a Si dangling bond (backed by two Si and one O) near the interface of HfO2/SiO2 on Si(001), 0.6 Å into the Si from interface 1, the upper (001) face of Si against SiO2, total charge 0, reaction: Si• + HCl → Si-Cl + H
functional: HSE06
remark: one path at one site in one model; not checked against measurements
ΔE of reaction, isolated reactants to isolated products: 0.74 eV